Formula & Space group & Case & Functional & Theoretical energy gap [eV] \\
\hline
tetragonal LiO₂Cl & #138 & freestanding sheet, 2 layers & HSE06+D3 & 4.62 \\